- adsorbed CF$_{3}$C(O)$_{2}$CC(CF$_{3}$)O on Ir(100): rev-vdW-DF2 nearest-neighbour O_ads–Ir_surf distance 2.02 angstrom, nearest-neighbour C_ads–Ir_surf distance 2.05 angstrom, longest intra-adsorbate O-C bond length 1.53 angstrom, d$_{max}$(C-C) within the adsorbate 1.56 angstrom, longest intra-adsorbate C-F bond length 1.35 angstrom